{"compound": "rhombohedral Cd1 H6 Pt1", "space_group": "No. 148", "system": "6 GPa", "method": "PET-OMAD-S (machine-learned potential)", "mean atomic volume [Å³ per atom]": 7.9}
{"compound": "cubic Cs2 I6 In1 K1", "space_group": "No. 225", "method": "DFT (PBEsol)", "mean atomic volume [Å³ per atom]": 46.9}
{"compound": "3C-carborundum", "space_group": "No. 216", "method": "DFT (PBEsol)", "remark": "doubtful: it includes the strain energy of another functional's geometry", "relative energy vs. the P3m1 polymorph [meV per atom]": -456.4}
{"compound": "tetragonal Hf1 Se4 Zr1", "space_group": "No. 119", "system": "+2.25% (001) biaxial strain", "method": "DFT (PBEsol)", "out-of-plane strain ε⊥ for the (001) orientation [%]": -1.160}
{"compound": "HfNbSe4", "space_group": "P2/m", "system": "at 2 GPa", "method": "r²SCAN+rVV10", "computed band gap Eg [eV]": 0.00}
{"compound": "SrCaHf2O6", "space_group": "P4/mmm", "method": "DFT (PBE)", "me* [mₑ]": 0.51}
{"compound": "alpha-rhombohedral elemental boron", "system": "uniaxially strained by +3% along [1-100], zero transverse strain", "method": "PET-MAD-S 1.6 (machine-learned potential)", "energy difference ΔE with respect to the unstrained lattice [meV per atom]": 8.167, "uniaxial stress (+ tensile, − compressive) [GPa]": 11.69}
{"compound": "orthorhombic Co1 Ni2 Pt1", "space_group": "No. 47", "method": "EAM (force field)", "bulk elastic modulus [GPa]": 196}
{"compound": "Ir4NiSi10", "space_group": "I4/m", "method": "MACE-MPA-0 (machine-learned potential)", "remark": "without LO-TO splitting", "highest Γ-point phonon frequency [cm⁻¹]": 360}
{"compound": "tetragonal Ag1 O1 Rb1", "space_group": "No. 139", "system": "initial symmetry I4/mmm", "method": "DFT (PBE)", "computed smallest direct gap [eV]": 1.442}
{"compound": "monoclinic B4 Co1 Fe3", "space_group": "No. 6", "method": "BLYP", "density of states N(E) averaged over approximately EF ± 0.2 eV [states/eV per atom]": 0.704, "spin polarization P close to the Fermi level [%]": -74.00, "largest local magnetic moment (spin contribution) [μB]": 1.205}
{"compound": "Hf2ZrTiS2Se6", "space_group": "Cm", "method": "r²SCAN+D3(BJ)", "shortest Hf–neighbor distance in the first coordination shell [angstrom]": 2.533, "first-shell Hf bond distance (max.) [angstrom]": 2.660}